- Ti4Fe5Zn in P4/mmm: r²SCAN with spin–orbit coupling zinc orbital moment m_orb for S ∥ c -0.003 μB, orbital moment of Zn for a-axis magnetisation -0.002 μB
- Fe2NiPd in I4/mmm: r²SCAN with spin–orbit coupling iron orbital moment m_orb for S ∥ c 0.058 μB, palladium orbital moment m_orb for S ∥ c 0.028 μB, orbital moment of Fe for a-axis magnetisation 0.052 μB, orbital moment of Pd for a-axis magnetisation 0.029 μB
- FeRu2Rh9 in P4/mmm: r²SCAN with spin–orbit coupling orbital moment of Fe for a-axis magnetisation 0.062 μB, orbital moment of Ru for a-axis magnetisation 0.013 μB, Fe orbital moment for magnetization along the b axis 0.067 μB
- chalcopyrite-type silver iron sulfide: r²SCAN with spin–orbit coupling iron orbital moment m_orb for S ∥ c 0.034 μB, orbital moment of Fe for a-axis magnetisation 0.034 μB
- MnPd6Sb in P4/mmm: r²SCAN with spin–orbit coupling orbital moment of Mn for a-axis magnetisation 0.017 μB, manganese orbital moment m_orb for S ∥ c 0.016 μB
- ScNiRh4Ga2 in P4/mmm: r²SCAN with spin–orbit coupling rhodium orbital moment m_orb for S ∥ c 0.015 μB, orbital moment of Rh for a-axis magnetisation 0.010 μB
- ZnInCrSe4 in Imma: r²SCAN with spin–orbit coupling orbital moment of Cr for a-axis magnetisation -0.003 μB, Cr orbital moment for magnetization along the b axis -0.004 μB
- NiPt9Sn2 in P4/mmm: r²SCAN with spin–orbit coupling nickel orbital moment m_orb for S ∥ c 0.030 μB
- SrCaMnF6 in P312: r²SCAN with spin–orbit coupling manganese orbital moment m_orb for S ∥ c 0.002 μB, orbital magnetic moment of manganese with spins along [1 −1 0] 0.002 μB
- AuCr(SO4)2 in C2/m: r²SCAN with spin–orbit coupling chromium orbital moment m_orb for the [0.73 −0.09 1] spin direction -0.029 μB, chromium orbital moment m_orb for the [1 −0.32 −0.71] spin direction -0.026 μB
- Na5CoO2Te in P4/mmm: r²SCAN with spin–orbit coupling oxygen orbital moment m_orb for S ∥ c -0.001 μB, orbital moment of O for a-axis magnetisation 0.002 μB
- Ti2FeAl in P4/mmm: r²SCAN with spin–orbit coupling titanium orbital moment m_orb for S ∥ c -0.012 μB, iron orbital moment m_orb for S ∥ c 0.029 μB, orbital moment of Ti for a-axis magnetisation -0.014 μB, orbital moment of Fe for a-axis magnetisation 0.030 μB
- Nb6FePd in I4/mmm: r²SCAN with spin–orbit coupling iron orbital moment m_orb for S ∥ c 0.057 μB
- MnGaTaO6 in P42nm: r²SCAN with spin–orbit coupling manganese orbital moment m_orb for S ∥ c -0.016 μB
- Co2HfGa in P4/mmm: r²SCAN with spin–orbit coupling hafnium orbital moment m_orb for S ∥ c 0.000 μB
- Mn2FeCuN in P4/mmm: r²SCAN with spin–orbit coupling orbital moment of N for a-axis magnetisation -0.003 μB